First-principles data

HgCd₄S₃Se₂ [Imm2]
functional: Stillinger-Weber (force field)
GH: 33.50 GPa
Young's modulus E in the Hill approximation: 84.56 GPa
Poisson's ratio νH in the Hill approximation: 0.262
polycrystalline longitudinal elastic wave velocity vl: 4.241 km s⁻¹
transverse sound velocity vt of the polycrystalline aggregate: 2.408 km s⁻¹
Debye temperature derived from elastic moduli: 269.1 K

Al₂Ga₃AsP₄ [Imm2]
functional: GGA-PBEsol
GH: 47.99 GPa
Young's modulus E in the Hill approximation: 120.6 GPa
Poisson's ratio νH in the Hill approximation: 0.256
empirically predicted hardness HV: 7.247 GPa
polycrystalline longitudinal elastic wave velocity vl: 6.292 km s⁻¹

SrAuZn2Ga [Imm2]
functional: PET-MAD-S 1.6 (machine-learned potential)
GH: 23.09 GPa
Young's modulus E in the Hill approximation: 61.89 GPa
Poisson's ratio νH in the Hill approximation: 0.341
polycrystalline longitudinal elastic wave velocity vl: 3.507 km s⁻¹
transverse sound velocity vt of the polycrystalline aggregate: 1.725 km s⁻¹
Debye temperature derived from elastic moduli: 209.8 K

In₂MgTe₄ [I4/m]
functional: PET-OMAD-S (machine-learned potential)
GH: 9.28 GPa
Young's modulus E in the Hill approximation: 23.43 GPa
stiffness matrix element C11: 23.42 GPa
stiffness matrix element C12: 8.29 GPa
stiffness matrix element C13: 10.45 GPa
stiffness matrix element C33: 53.04 GPa

Sn₂CdPbTe₄ [C2/m]
functional: GGA-PBEsol
GH: 20.15 GPa
Young's modulus E in the Hill approximation: 52.99 GPa
Poisson's ratio νH in the Hill approximation: 0.315
polycrystalline longitudinal elastic wave velocity vl: 3.208 km s⁻¹
transverse sound velocity vt of the polycrystalline aggregate: 1.668 km s⁻¹
Debye temperature derived from elastic moduli: 177.7 K

Fe₂V [Immm]
functional: MACE-MPA-0 (machine-learned potential)
GH: 75.56 GPa
Young's modulus E in the Hill approximation: 197.5 GPa
Poisson's ratio νH in the Hill approximation: 0.307
polycrystalline longitudinal elastic wave velocity vl: 6.043 km s⁻¹
transverse sound velocity vt of the polycrystalline aggregate: 3.190 km s⁻¹
Debye temperature derived from elastic moduli: 462.2 K

BiSr₃Br₃ [Pm3̄m]
functional: PET-OMAD-S+D3(BJ) (machine-learned potential)
GH: 17.74 GPa
Young's modulus E in the Hill approximation: 44.48 GPa
stiffness matrix element C11: 79.01 GPa
stiffness matrix element C12: 5.65 GPa
stiffness matrix element C44: 10.40 GPa
Poisson's ratio νH in the Hill approximation: 0.254

SnRhZrLi [F4̄3m]
functional: DFT-LDA
GH: 75.55 GPa
Young's modulus E in the Hill approximation: 193.5 GPa
stiffness matrix element C11: 215.0 GPa
stiffness matrix element C12: 112.8 GPa
stiffness matrix element C44: 98.20 GPa

BaCaHg2Al2 [P-3m1]
functional: SevenNet-l3i5 (machine-learned potential)
GH: 14.30 GPa
Young's modulus E in the Hill approximation: 38.13 GPa
stiffness matrix element C11: 70.51 GPa
stiffness matrix element C12: 35.47 GPa
stiffness matrix element C13: 25.89 GPa
stiffness matrix element C33: 42.93 GPa

Zn₃HgSTe₃ [R3m]
functional: Stillinger-Weber (force field)
GH: 22.13 GPa
Young's modulus E in the Hill approximation: 59.48 GPa
stiffness matrix element C11: 96.08 GPa
stiffness matrix element C12: 51.07 GPa
stiffness matrix element C13: 44.96 GPa
stiffness matrix element C33: 97.48 GPa

VGaO₄ [I4̄]
functional: GGA-PBEsol
GH: 8.47 GPa
Young's modulus E in the Hill approximation: 19.23 GPa
stiffness matrix element C11: 31.27 GPa
stiffness matrix element C12: -15.83 GPa
stiffness matrix element C13: 5.66 GPa

GaTlFr₂Cl₆ [Fm3̄m]
functional: PET-MAD-S 1.6+D3(BJ) (machine-learned potential)
GH: 11.28 GPa
Young's modulus E in the Hill approximation: 29.38 GPa
stiffness matrix element C11: 52.04 GPa
stiffness matrix element C12: 11.17 GPa
stiffness matrix element C44: 7.40 GPa
Poisson's ratio νH in the Hill approximation: 0.302

Ni₂Mn₂Ba₂SbAs₃ [C2]
functional: SevenNet-l3i5 (machine-learned potential)
GH: 16.00 GPa
Young's modulus E in the Hill approximation: 43.10 GPa
highest Gamma-point phonon wavenumber of the calculated cell: 221.1 cm⁻¹
Poisson's ratio νH in the Hill approximation: 0.347
polycrystalline longitudinal elastic wave velocity vl: 3.269 km s⁻¹
transverse sound velocity vt of the polycrystalline aggregate: 1.583 km s⁻¹

Mo₃CrZrTa [R3m]
functional: PET-OMat-S (machine-learned potential)
GH: 57.04 GPa
Young's modulus E in the Hill approximation: 156.6 GPa
stiffness matrix element C11: 299.1 GPa
stiffness matrix element C12: 180.1 GPa
stiffness matrix element C13: 155.4 GPa
stiffness matrix element C33: 275.4 GPa

LiRbSeO₄ [F4̄3m]
functional: GGA-PBEsol
GH: 8.43 GPa
Young's modulus E in the Hill approximation: 23.49 GPa
stiffness matrix element C11: 39.44 GPa
stiffness matrix element C12: 35.05 GPa
stiffness matrix element C44: 18.86 GPa

GaMg₂Zr [I4/mmm]
functional: PET-OMAD-S (machine-learned potential)
GH: 17.54 GPa
Young's modulus E in the Hill approximation: 47.89 GPa
stiffness matrix element C11: 89.52 GPa
stiffness matrix element C12: 88.90 GPa
stiffness matrix element C13: 26.63 GPa
stiffness matrix element C33: 86.25 GPa

CuHg2GaTe4 [I-4]
functional: PET-OMat-S (machine-learned potential)
GH: 17.65 GPa
Young's modulus E in the Hill approximation: 46.11 GPa
stiffness matrix element C11: 54.52 GPa
stiffness matrix element C12: 34.18 GPa
stiffness matrix element C13: 31.80 GPa
stiffness matrix element C33: 52.87 GPa

Mg₂CaNP [P4/mmm]
functional: GGA-PBEsol
GH: 70.14 GPa
Young's modulus E in the Hill approximation: 164.6 GPa
stiffness matrix element C11: 183.1 GPa
stiffness matrix element C12: 56.53 GPa
stiffness matrix element C13: 25.50 GPa

Zn₂Cd₃Te₅ [I4̄m2]
functional: PET-OMat-S (machine-learned potential)
GH: 15.89 GPa
Young's modulus E in the Hill approximation: 41.71 GPa
stiffness matrix element C11: 61.38 GPa
stiffness matrix element C12: 18.11 GPa
stiffness matrix element C13: 31.00 GPa
stiffness matrix element C33: 51.00 GPa

Zn₅Cd₃S₅Se₃ [P3m1]
functional: PET-OMat-S+D3(BJ) (machine-learned potential)
GH: 23.22 GPa
Young's modulus E in the Hill approximation: 62.04 GPa
stiffness matrix element C11: 94.62 GPa
stiffness matrix element C12: 49.59 GPa
stiffness matrix element C13: 41.23 GPa
stiffness matrix element C33: 115.6 GPa

Cu₃AgPd₂ [P4/mmm]
functional: PET-OMAD-S (machine-learned potential)
GH: 36.89 GPa
Young's modulus E in the Hill approximation: 102.5 GPa
stiffness matrix element C11: 160.3 GPa
stiffness matrix element C12: 152.4 GPa
stiffness matrix element C13: 150.0 GPa
stiffness matrix element C33: 165.8 GPa

AlGaVTi [Pmmm]
functional: MACE-MPA-0 (machine-learned potential)
GH: 67.29 GPa
Young's modulus E in the Hill approximation: 173.2 GPa
Poisson's ratio νH in the Hill approximation: 0.287
polycrystalline longitudinal elastic wave velocity vl: 6.444 km s⁻¹
transverse sound velocity vt of the polycrystalline aggregate: 3.523 km s⁻¹
Debye temperature derived from elastic moduli: 474.6 K

Zr₄CN₃ [I4/mmm]
functional: PET-OMat-S (machine-learned potential)
GH: 147.5 GPa
Young's modulus E in the Hill approximation: 365.9 GPa
stiffness matrix element C11: 486.5 GPa
stiffness matrix element C12: 111.7 GPa
stiffness matrix element C13: 111.4 GPa
stiffness matrix element C33: 470.7 GPa

InLiO₂ [P3m1]
functional: PET-OMAD-S (machine-learned potential)
GH: 39.39 GPa
Young's modulus E in the Hill approximation: 104.7 GPa
stiffness matrix element C11: 210.0 GPa
stiffness matrix element C12: 82.41 GPa
stiffness matrix element C13: 46.61 GPa
stiffness matrix element C33: 162.1 GPa